Computed values

When Tl2CaNiF6 in Fm-3m is calculated with r2SCAN+U, the largest on-site spin moment (sphere-integrated) is 1.76 Bohr magnetons.
We ran r2SCAN meta-GGA on monoclinic Sc$_{6}$TeSe$_{5}$ in C2/m (remark: metallic, and in good metals electrons carry most of the heat) and found that its B/G is 2.00, its longitudinal wave velocity is 5.11 km/s, its v$_{t}$ is 2.80 km/s, its average sound speed v$_{avg}$ is 3.12 km/s, its Debye characteristic temperature is 335 K and its κ$_{ph}$,min is 0.78 W/(m·K).
When monoclinic Sc$_{4}$GePTe$_{2}$ in P2/m is calculated with r2SCAN meta-GGA, the elastic shear modulus is 51.9 GPa, the Young's modulus of elasticity is 128 GPa, the Poisson ratio is 0.23, the theoretical density is 4.94 g cm⁻³, the inverse volume compressibility is 78.2 GPa and the universal anisotropy is 0.37.
When monoclinic Y$_{4}$FeZn in C2/c is calculated with r2SCAN meta-GGA, the Y 4d partial density of states at the Fermi level per eV per Y atom is 0.66, the Fe 3d partial density of states at the Fermi level per eV per Fe atom is 0.63 and the Zn 3d partial density of states at the Fermi level per eV per Zn atom is 0.008.
We ran HSE06 hybrid DFT on tetragonal NaAg$_{3}$Br$_{4}$ in I$\bar{4}$2m and found that its calculated smallest valence-to-conduction band separation at the same k-point is 2.96 eV and its bandgap calculated with spin–orbit coupling (SOC) is 2.91 eV.
We ran r2SCAN meta-GGA on Ga2Al5 in C2/c and found that its smallest aluminum–aluminum separation d$_{min}$ is 2.77 Å and its nearest-neighbour Ga–Al distance is 2.77 Å.
We ran HSE06 hybrid DFT on monoclinic Gd$_{4}$N$_{2}$SeS$_{2}$ in C2/m and found that its calculated band-gap energy is 2.15 eV.
We ran r2SCAN meta-GGA on hexagonal Mg$_{3}$Pd$_{5}$Ag in P6$_{3}$/mcm and found that its DOS at the Fermi level is 0.33 per eV per atom.
We ran HSE06 hybrid DFT on Na2Cl3F6 in C2/c and found that its calculated band-gap energy is 0.35 eV.
We ran r2SCAN+U on NaLi3Ni4F12 in Im-3 and found that its E$_{hull}$ is 28 meV atom⁻¹ and its theoretical density is 4.01 g cm⁻³.
We ran r2SCAN meta-GGA on SrVSeO6 in P-31c and found that its conduction-band effective mass is 7.80 m_e.
When hexagonal LaNi$_{3}$In$_{2}$ in P$\bar{6}$2m is calculated with r2SCAN meta-GGA, the electron occupation of the 5d subshell per lanthanum atom is 2.3, the E$_{F}$-referenced center of mass of the occupied La 5d partial DOS is -2.57 eV, the electron occupation of the 4f subshell per lanthanum atom is 0.2, the E$_{F}$-referenced center of mass of the occupied La 4f partial DOS is -1.71 eV, the electron occupation of the 3d subshell per nickel atom is 8.9 and the E$_{F}$-referenced center of mass of the occupied Ni 3d partial DOS is -1.74 eV.